1. corundum-type In2O3 (R-3c), interstitial O: r2SCAN with HSE06 band edges no. of unpaired e⁻ (charge +2) 2, no. of unpaired e⁻ (charge +1) 1, no. of unpaired e⁻ (charge 0) 0.00